Computed values

PET-OMat-S (machine-learned potential) run on Li3PTe2Se2 (Pc) finished: transverse sound velocity vt of the polycrystalline aggregate = 1.562 km s⁻¹, Debye temperature from elastic constants = 173.9 K
DFT (r2SCAN) run on SrZnGa2 (Cmcm), (001) surface, 13.4 Å film finished: work function φ = 2.2 eV
hybrid DFT (HSE06) run on Nb2Mo3N5 (P-6m2), neutral Mo vacancy (V(Mo)) (site 1 of 2), 40-atom cell finished: density of states within about 0.4 eV of the Fermi energy = 0.280 states/eV per atom
DFT-PBEsol run on InGa4As3Sb2 (11-20) surface (R3m), 6.3 Å film finished: E_vac − E_VBM = 4.8 eV
hybrid DFT (HSE06) run on boron nitride (F-43m), Co incorporated on the B sublattice (Co(B)), 3.7% Co finished: theoretical E_LUMO − E_HOMO = 0.000 eV, M_tot per cell = 2 μB, maximum local spin moment = 1.850 μB
DFT-PBEsol run on Zr3CoNi2Al3 (P-62m) finished: elastic stiffness constant C33 = 164.9 GPa, elastic stiffness constant C44 = 89.66 GPa, isotropic Poisson ratio (VRH) = 0.341, polycrystalline longitudinal sound velocity = 5.913 km s⁻¹, transverse sound velocity vt of the polycrystalline aggregate = 2.905 km s⁻¹, Debye temperature from elastic constants = 389.6 K
LAK run on Pb3S2Se (Immm) (remark: doubtful) finished: electron effective mass = 0.20 m0
DFT-PBEsol run on La4PtSeS2 (P2/m), Te incorporated on the Se sublattice (Te(Se)), 1 in 4 finished: substitutional energy = 1.2 eV